According to PBEsol on rescaled r2SCAN geometries, an isolated [100] wire in vacuum, 1.55 nm in diameter, of silver in No. 225 (45 atoms per period) (remark: this method missed its lab check on elements' work functions) has a work function Φ of 4.31 eV.
According to r²SCAN, an O atom (bonded to 3 In and 1 Ga at 1.98 to 2.32 Å) in amorphous InGaZnO_x (In/Ga/Zn molar ratio 4/1/1) (sample 4, generated by quenching, no defect introduced) (remark: such values missed their lab check; a learned potential made the glass) has a ¹⁷O quadrupole coupling constant (C_Q) of 2.20 MHz and a η_Q of 0.57.
According to r2SCAN+rVV10, AlMe2Cl adsorbed on α-cristobalite SiO2(101) with 4.9 Cl per nm² (molecular adsorbate, areal density 0.61 nm⁻²) (remark: not checked against measurements; at best metastable, as a reacted form is lower in r2SCAN+rVV10) has a binding energy relative to ½ (Me2AlCl)2 in the gas phase (negative = more stable than the free molecule) of 0.23 eV.
At the GGA-PBEsol level, the Σ21 (4-21)[11-2] symmetric tilt grain boundary in bcc Ta (remark: the same calculation in r2SCAN missed its lab check) shows a grain boundary energy of 1.502 J/m².
At the r2SCAN with semicore states level, an In atom (bonded to 5 O at 2.03 to 2.30 Å) in low-density amorphous structure of InGaZnO4 at 4.75 grams per cubic centimetre (sample 8, generated by quenching, no defect introduced) (remark: such values missed their lab check, which had only other elements; a learned potential made the glass) shows an indium-115 quadrupolar coupling C_Q of -191 MHz.
At the RPBE-D3(0) on r2SCAN+rVV10 geometries level, one Se atom on free-standing graphene with a six-atom hole (one ring) (remark: barely checked against measurements) shows an atomic binding energy at the strongest binding site (free-atom reference, exothermic positive) of 6.70 eV.
At the HSE06 on r2SCAN+rVV10 geometries level, P42/nmc-phase ZrO2 with 6.25% Y and 3.12% Ge cation substitution, compensated by vacancies on 1.56% of the O sites (relaxed lattice parameters and positions (zero stress), one Zr29Y2GeO63 SQS, no configurational averaging) (remark: not checked against measurements) shows a shift of the highest occupied level from its position in the polar Pca2_1 phase, using anion alignment of -0.18 eV and a ΔE_CBM vs polar Pca21 phase (anion alignment) of 0.35 eV.
At the PBE0-D3(BJ)//ωB97X-D3(BJ) level, the gas-phase dissociative electron attachment e⁻ + InH2(NMe2) → InH2⁻ + NMe2 (remark: not checked against measurements) shows an E_th (thermochemical, 0 K) of 1.24 eV.
At the harmonic transition-state theory on rev-vdW-DF2 level, the surface reaction CHNH_ads → CH_ads + NH_ads on CoSi2(111), Si termination (remark: this method missed its lab check on barriers) shows a log₁₀ of the forward rate constant k_f (s⁻¹) at 200 °C of -1.1, a log₁₀ of the forward rate constant k_f (s⁻¹) at 300 °C of 1.5, a log₁₀ of the forward rate constant k_f (s⁻¹) at 400 °C of 3.3 and a log10 k_b (s⁻¹ per site, unit coverages) at 300 °C of 9.3.
According to PBEsol on r2SCAN+rVV10 geometries, a free-standing (-111) film of 5 cation layers cut from monoclinic (P21/c) HfO2 (with 5 H2O taken up on each face per 44 Å² cell) (remark: the same calculation in r2SCAN+rVV10 missed its lab check) has a surface formation energy (mean of both faces, relative to the crystal and free H2O at 0 K) of -0.83 J/m² and a mean H2O uptake energy per molecule, relative to the adsorbate-free film (negative if downhill) of -1.090 eV.
According to HSE, YOsB2 in No. 62 (r²SCAN geometry, b < a < c setting) has a ballistic conductance per unit area across the (001) plane of 0.157 ×10¹⁵ S/m², a ballistic conductance per unit area across the (100) plane of 0.195 ×10¹⁵ S/m², a ballistic conductance per unit area across the (010) plane of 0.161 ×10¹⁵ S/m², a ballistic conductance per unit area across the (110) plane of 0.179 ×10¹⁵ S/m², a ballistic conductance per unit area across the (101) plane of 0.167 ×10¹⁵ S/m² and a ballistic conductance per unit area across the (011) plane of 0.162 ×10¹⁵ S/m².
At the transition-state theory on HSE06-D3(BJ)//r2SCAN+rVV10 level, the reaction Si-H* + MoO2Cl2 → Si-MoO2Cl* + HCl on 4H-SiC(0001), with one H on each top Si atom (0.98 nm² cell, gas at 10 Pa) (remark: r2SCAN+rVV10 missed its lab check on sticking probabilities; a lower path may exist; on the hexagonally stacked one of this polytype's two terraces; with estimated vibrations) shows a log10 of the net rate per site in s⁻¹ at 150 °C, ignoring competing reactions of -25.5, a log10 of the net rate per site in s⁻¹ at 250 °C, ignoring competing reactions of -20.8, a log10 of the net rate per site in s⁻¹ at 350 °C, ignoring competing reactions of -17.5 and a log10 of the net rate per site in s⁻¹ at 450 °C, ignoring competing reactions of -15.2.